First-principles data

- InP (space group No. 216), Ga_In substitutional defect at a 30° Shockley partial with P core, Burgers vector 1/6⟨112⟩, line along ⟨110⟩, glide plane (111), core structure: glide set, with its core atoms paired along the line, one defect per 16.7 Å of line: r2SCAN d$_{NN}$(Ga) at the dislocation core, q = 0 2.36 Å, Löwdin Q(Ga), core site, charge state 0 0.15 e, separation between the most favourable binding site and the centre of the dislocation core in charge state 0 6.5 Å, excess Voronoi volume of its most stable site in the clean dislocation core, for charge state 0 -2.6 %